Computed values

monoclinic AuAsO$_{3}$ in C2/m by HSE -> magnetization M 0.00 μ_B/atom
orthorhombic Rb$_{2}$FeF$_{5}$ in Pnma by r2SCAN+U -> magnetization M 0.00 μ_B/atom
Sr4Co3O9 in Cm by r2SCAN+U -> magnetization M 0.00 μ_B/atom
rorisite (calcium chlorofluoride) by r²SCAN -> magnetization M 0.00 μ_B/atom